Calculated properties

Within r²SCAN, an ultrathin sheet of Mo2O8Zr (both in-plane lattice constants changed by +2%) (remark: doubtful) is found to have a directionally averaged hole effective mass (harmonic mean) of 5.729 m_0 and an elastic strain energy of 5.007 meV/atom. Within PBEsol+D3, MgO4Zn3 [No. 6] (ε_biax = +1.5% in the (010) plane, all other strains zero) is found to have a directionally averaged hole effective mass (harmonic mean) of 0.624 m_0. antifluorite ORb2 was studied in PBE (remark: doubtful), where its directionally averaged hole effective mass (harmonic mean) equals 3.490 m_0. Within PBEsol, BaO6PbZr2 [No. 25] (uniaxial strain ε = +0.5% along [001]) is found to have a directionally averaged hole effective mass (harmonic mean) of 0.704 m_0, an elastic strain energy of 0.183 meV/atom and a tension-positive uniaxial stress of 0.934 GPa. Cl5F3Mg4 [No. 215] was studied in r²SCAN (remark: doubtful), where its directionally averaged hole effective mass (harmonic mean) equals 0.785 m_0. Within mBJ, La2YAl3O9 [Cmmm] (+3% biaxial strain in the (001) plane) (remark: doubtful) is found to have a directionally averaged hole effective mass (harmonic mean) of 1.043 m_0. Within PBE, LiAlO2 [R-3m] (remark: doubtful) is found to have a directionally averaged hole effective mass (harmonic mean) of 1.287 m_0. MgHf2O5 [Cmcm] was studied in TPSS (remark: doubtful), where its directionally averaged hole effective mass (harmonic mean) equals 1.043 m_0. ScInN2 [Pmm2] (+1.5% biaxial strain in the (001) plane, other dimensions held) was studied in PBE (remark: doubtful), where its directionally averaged hole effective mass (harmonic mean) equals 0.491 m_0. Al3CrO6 [No. 146] (P = 1.5 GPa) was studied in SCAN (remark: doubtful), where its directionally averaged hole effective mass (harmonic mean) equals 4.956 m_0. Within optB86b-vdW, GeS3SeSn [No. 1] ((001) biaxial strain, ε = +3%) (remark: doubtful) is found to have a directionally averaged hole effective mass (harmonic mean) of 0.632 m_0. Within revPBE, GeHfO4 [No. 65] is found to have a directionally averaged hole effective mass (harmonic mean) of 1.779 m_0, a G_VRH of 101.8 GPa, a Hill-averaged Young's modulus of 259.1 GPa, a Voigt-Reuss-Hill Poisson ratio ν_VRH of 0.273 and a longitudinal wave velocity of the polycrystalline aggregate of 6.595 km s⁻¹. SnSiSe4 [C2] was studied in PBEsol, where its directionally averaged hole effective mass (harmonic mean) equals 0.942 m_0. CsTlFBr [P4mm] was studied in r²SCAN (remark: doubtful), where its directionally averaged hole effective mass (harmonic mean) equals 0.641 m_0. ZrS2 [Pca21] (+1.5% uniaxial strain along [100]) was studied in rev-vdW-DF2, where its directionally averaged hole effective mass (harmonic mean) equals 0.347 m_0. Within PBE, Cd2HgS5Zn2 [No. 160] is found to have a directionally averaged hole effective mass (harmonic mean) of 0.305 m_0. Within LDA, BiNaO6Ti2 [No. 99] (remark: doubtful) is found to have a directionally averaged hole effective mass (harmonic mean) of 1.560 m_0. Within GFN1-xTB (tight binding), Ge8Si7Sn [No. 115] (remark: doubtful: the gap is so narrow that the bands may be inverted) is found to have a directionally averaged hole effective mass (harmonic mean) of 0.180 m_0. Within r²SCAN, AlIn2O6Sc [No. 187] (remark: doubtful) is found to have a directionally averaged hole effective mass (harmonic mean) of 2.529 m_0. O5SnW [No. 6] (uniaxial strain ε = +1.2% along [001]) was studied in PBEsol (remark: doubtful: the gap is so narrow that the bands may be inverted), where its directionally averaged hole effective mass (harmonic mean) equals 2.132 m_0. Within r²SCAN+rVV10, O9Pb3Ti2Zr [No. 35] ([010]–[100] shear strain: +4.5%) (remark: doubtful) is found to have a directionally averaged hole effective mass (harmonic mean) of 0.572 m_0. La2LuAlO6 [P-6m2] was studied in AM05, where its directionally averaged hole effective mass (harmonic mean) equals 2.165 m_0. Within PBE, Au3KS2 [No. 12] (same cell size and shape as RbAu3S2) is found to have a directionally averaged hole effective mass (harmonic mean) of 1.503 m_0. Within PBE, MgO2Zn [No. 6] ((010) biaxial strain, ε = +1%) is found to have a directionally averaged hole effective mass (harmonic mean) of 0.885 m_0, an elastic strain energy of 1.246 meV/atom and an average of the two in-plane principal stresses (tension taken as positive) of 1.799 GPa.